Calculated properties

PBE run on cubic VGe₃ (space group Pm3̄n), using the NbGe₃ cell parameters finished: mean nearest-neighbour distance = 2.665 angstrom, average distance from the V site to its 12 nearest neighbors = 2.894 angstrom
PBEsol run on orthorhombic Tl₂ClI (space group Amm2), uniaxial strain ∥ [100]: -4.5%, transverse dimensions constant finished: mean nearest-neighbour distance = 3.077 angstrom, shortest Cl–X distance (X in the first shell) = 2.963 angstrom, largest Cl–ligand distance in the first coordination shell = 2.963 angstrom
PBE+D3(BJ) run on TaSTe (space group R3m), on the lattice of MoSTe finished: mean nearest-neighbour distance = 2.549 angstrom, average distance from the Ta site to its 6 nearest neighbors = 2.608 angstrom
PBE run on LuGaO3 (space group P63/mmc), +1.5% shear strain between [0001] and [11-20] finished: mean nearest-neighbour distance = 2.010 angstrom, shortest O–X distance (X in the first shell) = 1.931 angstrom, largest O–ligand distance in the first coordination shell = 2.010 angstrom
PBEsol run on orthorhombic CoNi₃Si₈ (space group Cmmm), under +6.75% shear between [100] and [001] finished: mean nearest-neighbour distance = 2.302 angstrom, shortest Si–X distance (X in the first shell) = 2.288 angstrom, largest Si–ligand distance in the first coordination shell = 2.746 angstrom
PBE run on tetragonal MgIn₂O₄ (space group I4/mmm), using the MgLa₂O₄ cell parameters finished: mean nearest-neighbour distance = 2.047 angstrom, average distance from the In site to its 9 nearest neighbors = 2.672 angstrom
PBEsol run on Ti3VO8 (space group C2/m), +1.5% biaxial strain in the (100) plane, other dimensions held finished: mean nearest-neighbour distance = 1.940 angstrom, shortest Ti–X distance (X in the first shell) = 1.947 angstrom, largest Ti–ligand distance in the first coordination shell = 2.007 angstrom
PBE+D3(BJ) run on trigonal Ga₄SeS₃ (space group P3m1), -2.4% (0001) biaxial strain, out-of-plane dimension fixed finished: mean nearest-neighbour distance = 2.349 angstrom, shortest Ga–X distance (X in the first shell) = 2.326 angstrom, largest Ga–ligand distance in the first coordination shell = 2.440 angstrom
PBE run on WSe₂, atomically thin sheet, strained +2% along both in-plane axes finished: mean nearest-neighbour distance = 2.562 angstrom, thickness between the outermost atoms = 3.313 angstrom, shortest Se–X distance (X in the first shell) = 2.562 angstrom, largest Se–ligand distance in the first coordination shell = 2.562 angstrom
PBEsol run on tetragonal Ta₂W₃CN₄ (space group I4/mmm), using the Ta₂Nb₃CN₄ cell parameters finished: mean nearest-neighbour distance = 2.157 angstrom, average distance from the W site to its 6 nearest neighbors = 2.191 angstrom
PBE run on tetragonal Hg₂InVAs₄ (space group I4̄), using the Cd₂InVAs₄ cell parameters finished: mean nearest-neighbour distance = 2.491 angstrom, average distance from the Hg site to its 4 nearest neighbors = 2.704 angstrom
PBEsol run on NbCoTe₂, atomically thin sheet, strained +2% along both in-plane axes finished: mean nearest-neighbour distance = 2.530 angstrom, thickness between the outermost atoms = 4.603 angstrom, shortest Co–X distance (X in the first shell) = 2.463 angstrom, largest Co–ligand distance in the first coordination shell = 2.906 angstrom
r2SCAN run on Pd2Ni2GeSi3 (space group Pm), +1.5% biaxial strain in the (010) plane, other dimensions held finished: mean nearest-neighbour distance = 2.380 angstrom, shortest Ge–X distance (X in the first shell) = 2.427 angstrom, largest Ge–ligand distance in the first coordination shell = 2.780 angstrom
PBE run on monoclinic HfTiSi₂ (space group P2₁/m), +3% (100) biaxial strain, out-of-plane dimension fixed finished: mean nearest-neighbour distance = 2.590 angstrom, shortest Si–X distance (X in the first shell) = 2.477 angstrom, largest Si–ligand distance in the first coordination shell = 2.893 angstrom
PBEsol run on FeCoB2 (space group P21/m), +3.6% shear strain between [100] and [010] finished: mean nearest-neighbour distance = 1.934 angstrom, shortest Co–X distance (X in the first shell) = 2.071 angstrom, largest Co–ligand distance in the first coordination shell = 2.119 angstrom
PBE run on hexagonal LiBeAs (space group P6₃/mmc), using the LiBeSb cell parameters finished: mean nearest-neighbour distance = 2.621 angstrom, average distance from the As site to its 3 nearest neighbors = 2.377 angstrom